Calculated properties

Q: What does r2SCAN+rVV10 give for the reaction AsH2C(CH3)3(g) → AsHC(CH3)3* + H* (dissociative adsorption; AsHC(CH3)3 goes to the In atom and H to the As atom) at two bonded surface atoms (bare In and bare As) on clean (110)-oriented InAs surface (A = 1.57 nm² per surface cell) (remark: this method missed its lab check on barriers)?
A: The energy barrier measured from the adsorbed state is 1.23 eV, the E_TS relative to separated reactants is 0.29 eV and the activation energy for the back reaction is 1.08 eV.

Q: What does HSE06-D3(BJ)//r2SCAN+rVV10 give for the ligand transfer F* + Htfac → tfac* + HF (tfac = trifluoroacetylacetonate), which hands tfac to a top Si atom (originally bonded to 3 O and 1 F) on SiO2(101) (α-cristobalite) with 4.9 F nm⁻² (surface area of 1.63 nm² per cell) (remark: r2SCAN+rVV10 missed its lab check on barriers)?
A: The energy barrier from the adsorbed state is 1.35 eV, the transition state energy with respect to the separated reactants is 0.84 eV and the E_a,rev (from the adsorbed products) is 0.07 eV.

Task: estimate the rev-vdW-DF2//r2SCAN+rVV10 result for the etch step (*Si)3SiH + Br(g) → (*Si)3Si• + HBr(g) (Br• taking H) on (111) surface of silicon with every outermost atom terminated by a single hydrogen atom (simulation cell of 1.15 nm²) (remark: r2SCAN+rVV10 missed its lab check on barriers; a barrierless path may exist; semilocal DFT tends to lower or remove radicals' barriers; the saddle may be that of another motion).
Answer: reaction barrier relative to the initial structure of the pathway 0.00 eV

Task: estimate the rev-vdW-DF2//r2SCAN+rVV10 result for the ligand transfer F* + Al(CH3)2(OCH3) → OCH3* + AlF(CH3)2, which hands OCH3 to a top Li atom (originally bonded to 5 F) on LiF(100) surface (surface area of 1.18 nm² per cell) (remark: r2SCAN+rVV10 missed its lab check on barriers; a lower path may exist).
Answer: energy barrier from the adsorbed state 1.36 eV, transition state energy with respect to the separated reactants 0.09 eV, E_a,rev (from the adsorbed products) 0.77 eV and effective activation energy E_a,eff (largest uphill climb from any state to a later one, desorption included) 1.71 eV